First-principles data

Ba4RhAg (C2/c) by DFT-r2SCAN -> number of electrons in occupied 5p states per Ba atom 6.0, EF-referenced center of mass of the occupied Ba 5p partial DOS -14.28 eV, number of electrons in occupied 4d states per Rh atom 9.1, EF-referenced center of mass of the occupied Rh 4d partial DOS -1.75 eV, number of electrons in occupied 4d states per Ag atom 9.9, EF-referenced center of mass of the occupied Ag 4d partial DOS -5.00 eV